## β-GaO(OH)
DD-RSH-CAM with spin-orbit coupling results
calculated difference between the lowest direct and fundamental band gaps (E<sub>dir</sub> − E<sub>g</sub>) in DD-RSH-CAM: 0.00 eV

## Ba<sub>2</sub>Bi<sub>2</sub>O<sub>2</sub>Te<sub>3</sub> (No. 12), start: r²SCAN
GW (G0W0 from r²SCAN) results
calculated band gap: 1.92 eV

## CrAsO4 (Pnma)
r²SCAN+U results
enthalpy of formation: -1.82 eV atom⁻¹
experiment: CrAsO4 (phase not stated): formation enthalpy -1062.1 kJ/mol (298.15 K)

## BaZnGe (No. 194)
the RPA on formation and cohesion (on r²SCAN's orbitals) results
cohesive energy in the random-phase approximation: 2.83 eV atom⁻¹
E<sub>f</sub> (RPA): -0.572 eV atom⁻¹

## Sc<sub>4</sub>Ag<sub>2</sub>O (No. 139)
r²SCAN results
calculated density: 5.18 g/cm^3
E<sub>compound</sub> − E<sub>competing</sub> phases: 146 meV/atom
cohesive energy (E<sub>coh</sub>): 4.51 eV atom⁻¹
Fermi-level density of states: 0.88 per eV per atom

## CdIn<sub>4</sub>Sb<sub>4</sub>S (No. 8)
r²SCAN+rVV10 results
enthalpy of formation: -0.28 eV atom⁻¹

## CaGd<sub>4</sub>O<sub>7</sub> (No. 2)
r²SCAN results
volume per atom: 14.9 Å3/atom

## Tb3Cu4Sn4 (Immm), (011) surface
r²SCAN+rVV10 results
surface energy: 1.24 J/m2

## Fe<sub>5</sub>Al<sub>6</sub> (No. 139)
r²SCAN results
largest atomic magnetic moment: 2.23 Bohr magnetons
J<sub>s</sub>: 0.00 T
magnitude of the spin polarization at the Fermi level: 0.00 %
ferromagnetic stabilization energy relative to the lowest competing magnetic order: -61.7 meV per magnetic atom

## Ca<sub>3</sub>Co<sub>2</sub>O<sub>7</sub> (No. 36)
r²SCANh results
magnetic moment per atom: 0.00 Bohr magnetons per atom

## Cu3MoSe4 (P-43m)
r²SCAN results
calculated density: 5.58 g/cm^3
E<sub>compound</sub> − E<sub>competing</sub> phases: 47 meV/atom
cohesive energy (E<sub>coh</sub>): 3.78 eV atom⁻¹
Fermi-level density of states: 0.51 per eV per atom

## Li<sub>5</sub>NbO<sub>5</sub> (No. 12)
r²SCAN results
electronic contribution to the dielectric constant from r2SCAN: 3.60

## Sc<sub>3</sub>TaN<sub>4</sub> (No. 65)
r²SCAN results
modulus of elasticity in shear: 187 GPa
modulus of elasticity: 449 GPa

## CaTiGeO<sub>5</sub> (No. 15)
r²SCAN results
modulus of elasticity in shear: 37 GPa
modulus of elasticity: 101 GPa

## SrAuO<sub>2</sub> (No. 12)
HSE results
bulk modulus calculated with the HSE06 hybrid functional: 88.8 GPa
G<sub>HSE06</sub>: 36 GPa
E (HSE06): 96 GPa

## Y<sub>2</sub>GeTe (No. 166)
r²SCAN results
volume per atom: 27.8 Å3/atom

## SrLu2O4 (Pnma)
r²SCAN results
modulus of elasticity in shear: 78 GPa
modulus of elasticity: 195.7 GPa

## Ti<sub>3</sub>Se (No. 82)
r²SCAN results
enthalpy of formation: -0.70 eV atom⁻¹

## Ti<sub>4</sub>AlSb<sub>2</sub> (No. 140)
r²SCAN results
remark: the magnetic order is undecided
largest atomic magnetic moment: 0.71 Bohr magnetons
J<sub>s</sub>: 0.32 T
magnitude of the spin polarization at the Fermi level: 24 %
ferromagnetic stabilization energy relative to the lowest competing magnetic order: 3 meV per magnetic atom

## Th3Pt5 (P-62m)
the RPA on the volume (on r²SCAN's orbitals) results
equilibrium volume V<sub>0</sub> within the random phase approximation (RPA): 21.90 Å3/atom

## Th<sub>3</sub>Sn<sub>2</sub>N<sub>2</sub> (No. 12)
r²SCAN+rVV10 results
bulk modulus B<sub>0</sub>: 90 GPa

## ZnCoFe<sub>4</sub>O<sub>8</sub> (No. 160)
r²SCAN+U results
bulk modulus B<sub>0</sub>: 188 GPa

## LaBi3S6 (P21/m)
r²SCAN+rVV10 results
enthalpy of formation: -0.98 eV atom⁻¹

## AgCoF6 (P-1)
r²SCAN+U+rVV10 results
largest atomic magnetic moment: 2.97 Bohr magnetons
J<sub>s</sub>: 0.00 T
ferromagnetic stabilization energy relative to the lowest competing magnetic order: -3 meV per magnetic atom